First-principles data

crystal; space group; case; theory; remark; isotropic ¹⁷⁷Hf hyperfine coupling a [MHz]; axial ¹⁷⁷Hf hyperfine coupling b (A∥ = a + 2b) [MHz]
HfO2; Pca21; Ti on Hf's site next to interstitial O, charge -1, spin 1/2, about C1 symmetry, nucleus: Hf with 8 O at 2.05 to 2.39 Å, 4.37 Å from the atom with the most spin; PBEsol on HSE06 geometries; "this charge is never the stable one; the electron may be partly the host's own; the isotropic part lacks core polarization"; 0.29; 2.55